DFT results

According to r2SCAN+rVV10 with HSE06 band edges, Fm-3m Au(100) on P42/m PdS(001) (remark: this method failed a lab check: a barrier's change between two metals on one substrate) has an n-type Schottky barrier of -0.0555 eV and a p-type Schottky barrier of 0.937 eV. According to r2SCAN with HSE06 band edges, InGaP2(110) contacted by Pb (remark: this method failed a lab check: a barrier's change between two contacts on one III–V crystal; this method failed a lab check: a barrier's change between two nitrides or other such compounds on Si or Ge) has an n-type Schottky barrier of 1.05 eV and a p-type Schottky barrier of 0.683 eV. At the r2SCAN with HSE06 band edges level, AlGaAs2(001) contacted by LaSi (remark: this method failed a lab check: a barrier's change between two contacts on one III–V crystal; this method failed a lab check: a barrier's change between two nitrides or other such compounds on Si or Ge) shows an n-type Schottky barrier of 0.505 eV and a p-type Schottky barrier of 1.23 eV. According to r2SCAN+rVV10 with HSE06 band edges, monolayer MoS2 on Mg(0001) (remark: this method failed a lab check: a barrier's change between two contacts, against spectra) has an n-type Schottky barrier of 0.401 eV and a p-type Schottky barrier of 1.68 eV. At the r2SCAN with HSE06 band edges level, GaAs(100) contacted by Tb (remark: this method failed a lab check: a barrier's change between two contacts on one III–V crystal; this method failed a lab check: a barrier's change between two nitrides or other such compounds on Si or Ge; 4f levels left out) shows an n-type Schottky barrier of 0.0899 eV and a p-type Schottky barrier of 1.14 eV. Experiment gives Tb on GaAs a Schottky barrier for electrons of 0.75 eV (film, 1e+16 carriers per cm³, MOCVD-grown GaAs, metal deposited in UHV, I-V). At the r2SCAN+rVV10 with HSE06 band edges level, trigonal Ti6O(0001) on a hexagonal MoS2(0001) substrate (remark: this method failed a lab check: a barrier's change between two metals on one substrate) shows an n-type Schottky barrier of 0.699 eV and a p-type Schottky barrier of 0.747 eV. According to r2SCAN+rVV10 with HSE06 band edges, Fm-3m Al(100) on R-3m CdCN2(01-12) (remark: this method failed a lab check: a barrier's change between two metals on one substrate) has an n-type Schottky barrier of 1.31 eV and a p-type Schottky barrier of 2.29 eV. According to r2SCAN+rVV10 with HSE06 band edges, orthorhombic TiSi(001) on a cubic KBr(110) substrate (remark: this method failed a lab check: a barrier's change between two metals on one substrate) has an n-type Schottky barrier of 1.36 eV and a p-type Schottky barrier of 4.15 eV. At the r2SCAN+rVV10 with HSE06 band edges level, fcc Pt(111) on a triclinic In4Sn3O12(001) substrate (remark: this method failed a lab check: a barrier's change between two metals on one substrate) shows an n-type Schottky barrier of 0.462 eV and a p-type Schottky barrier of 2.32 eV. According to r2SCAN+rVV10 with HSE06 band edges, WC-type MoP(10-10) on a monoclinic Ba3As14(001) substrate (remark: this method failed a lab check: a barrier's change between two metals on one substrate) has an n-type Schottky barrier of 0.452 eV and a p-type Schottky barrier of 1.31 eV. According to r2SCAN+rVV10 with HSE06 band edges, RuAl(110) bonded to Zr-terminated SrZrO3(101) has an n-type Schottky barrier of 2.30 eV. At the r2SCAN with HSE06 band edges level, AlGaSb2(110) contacted by ErSi (remark: this method failed a lab check: a barrier's change between two contacts on one III–V crystal; this method failed a lab check: a barrier's change between two nitrides or other such compounds on Si or Ge; 4f levels left out) shows an n-type Schottky barrier of 0.206 eV and a p-type Schottky barrier of 0.642 eV.